With HSEsol, we obtain for W4Rh5Zn (P4/mmm) a density of electronic states g(E) within roughly 0.2 eV on either side of the Fermi level of 0.381 states/eV per atom.
Calculations on a (110) film of Ta3W (about 9 Å thick, with Re for the outermost W) with DFT (LDA) yield a density of electronic states g(E) within roughly 0.2 eV on either side of the Fermi level of 0.934 states/eV per atom.
Calculations on Y5PtAu4(101) surface (P4/mmm) (13.9 Å thick film) with DFT-PBEsol yield a density of electronic states g(E) within roughly 0.2 eV on either side of the Fermi level of 0.676 states/eV per atom.
With MGGAC, we obtain for Nb2Ir2In (P4/mbm) a density of electronic states g(E) within roughly 0.2 eV on either side of the Fermi level of 0.504 states/eV per atom.
With DFT-HSE06, we obtain for Fe4Co3(0001) surface (R-3m) (5.7 Å thick film) a density of electronic states g(E) within roughly 0.2 eV on either side of the Fermi level of 0.278 states/eV per atom and a highest spin moment of any atom of 3.400 μB.
With r²SCAN+rVV10+SOC, we obtain for ZrNbAlC(10-10) surface (P-3m1) (8.3 Å thick film) a density of electronic states g(E) within roughly 0.2 eV on either side of the Fermi level of 0.539 states/eV per atom.
Calculations on HfMoN2(100) surface (Pnma) (5.4 Å thick film) with DFT-HSE06 yield a density of electronic states g(E) within roughly 0.2 eV on either side of the Fermi level of 0.237 states/eV per atom.
With DFT-r2SCAN, we obtain for CrIr2 (Cmcm) a density of electronic states g(E) within roughly 0.2 eV on either side of the Fermi level of 0.687 states/eV per atom.